Computed values

formula  functional  remark  result
ZrO2(101) (tetragonal zirconia type) covered by Au(111)  r2SCAN+rVV10  -  interface spacing 2.51 Å
fcc Cu(100) covered by ferroelectric orthorhombic ZrO2(100)  r2SCAN+rVV10  this method missed its lab check  out-of-plane static dielectric constant of the film 21.0
CrB-type NbB(010) covered by CuAu(101)  r2SCAN+rVV10  -  interfacial cleavage energy 3.56 J/m²; metal–substrate work of adhesion Wa (not exceeding 2σ_metal) 2.81 J/m²; Young–Dupré contact angle 0 degrees; interface spacing 2.21 Å
In0.5Ga0.5As/AlAs0.4375Sb0.5625 on InP(110)  HSE06 + SOC  -  barrier height for electrons going from In0.5Ga0.5As to AlAs0.4375Sb0.5625 0.799 eV; barrier height for holes going from In0.5Ga0.5As to AlAs0.4375Sb0.5625 -0.044 eV; theoretical Eg(In0.5Ga0.5As) 0.644 eV; theoretical Eg(AlAs0.4375Sb0.5625) 1.399 eV
crystalline Ni3Pd on amorphous HfO2 with 2 O/nm² between them  r²SCAN  a learned potential made the glass  Φm,vac (separated metal slab) 5.412 eV; work of adhesion Wad for rigid separation 1.858 J/m²
WC on InAlP2(001)  r2SCAN with HSE06 band edges  this method failed a lab check: a barrier's change between two contacts on one III–V crystal; this method failed a lab check: a barrier's change between two nitrides or other such compounds on Si or Ge  n-type SBH 0.99 eV; p-type SBH 1.25 eV
tetragonal BaZrN2(001) covered by hexagonal WN(10-10)  r2SCAN+rVV10  this method failed a lab check: work of separation  work of separation (WoS) 0.95 J/m²
CaTa in contact with a-ZrO2  r²SCAN  a learned potential made the glass; this method failed a lab check: effective work function on HfO₂  gate electrode EWF 3.562 eV